Simulation summary

formula	symmetry	system	functional	remark	formation energy [eV]
Ba6PtS5	C2/m	neutral V_S center (site 3 of 3), 36-atom supercell, referenced to the pure elements	hybrid DFT (HSE06)	doubtful: it includes the strain energy of another functional's geometry	4.81
Ta4MoSSe9	R3m	neutral S-on-Se antisite (site 1 of 9), 45-atom cell, from the pure elements	r2SCAN+D3(BJ)-ATM+SOC	doubtful: it includes the strain energy of another functional's geometry	-0.50
Pb6SnSe7	C2/m	neutral Pb-on-Se antisite (site 2 of 4), 42-atom cell, from the pure elements	hybrid DFT (HSE06)	doubtful: it includes the strain energy of another functional's geometry	3.19
Al2Cu3Y	P6/mmm	neutral V_Cu center, 36-atom supercell, referenced to the pure elements	DFT (LDA)	doubtful: it includes the strain energy of another functional's geometry	1.61
CaFeSbO5	C2/c	neutral Ca vacancy, 32-atom cell, from the pure elements	DFT (r2SCAN)	-	9.21
O4WY	C2/c	neutral V_W center, 24-atom supercell, referenced to the pure elements	OFR2	doubtful: it includes the strain energy of another functional's geometry	5.02
Cu3Ga4InY2	P-4m2	neutral In_Y center, 30-atom supercell, referenced to the pure elements	MACE-MPA-0 (machine-learned potential)	-	2.76
AuPd8Sr3	C2/m	neutral Au_i center, 36-atom supercell, referenced to the pure elements	SG4	doubtful: it includes the strain energy of another functional's geometry	1.15